[MACE-MPA-0 (machine-learned potential)] MoRuCoSi3 in R3m, vanadium-for-Mo substitution (4-fold site), 1 in 6: substitution energy E_sub = -0.78 eV
[r2SCAN] NiBiTe in Pmn2_1, Al-for-Ni substitution, 1 in 8: substitution energy E_sub = 0.24 eV